Calculated properties

When the surface reaction MoO₂I₂_ads → MoOI₂_ads + O_ads on Mo(321) with 7.2 × 10¹⁴ cm⁻² of preadsorbed CO (simulation cell of 1.11 nm² in the surface plane) is calculated with harmonic transition-state theory on r2SCAN+rVV10//rev-vdW-DF2 (remark: the same calculation in rev-vdW-DF2 missed its lab check on clean surfaces' barriers; the saddle has no imaginary mode on a rigid slab; the surface itself rearranges; the layer rearranges into a higher form than its reference, and a lower one may exist; may be too fast, as any rise to the separated fragments isn't counted), the log10 of the reactive sticking coefficient at 300 °C, neglecting site blocking by the layer is 0.0. When the surface reaction CH₃CH(CH₃)OH_ads → CH₃CH(CH₂)OH_ads + H_ads on Ru(0001) with 5.9 × 10¹⁴ cm⁻² of preadsorbed CH₃ (simulation cell of 1.02 nm² in the surface plane) is calculated with harmonic transition-state theory on RPBE//rev-vdW-DF2 (remark: any barrier to entering the layer is left out; may be too fast, as any rise to the separated fragments isn't counted), the log10 of the reactive sticking coefficient at 300 °C, neglecting site blocking by the layer is -17.7.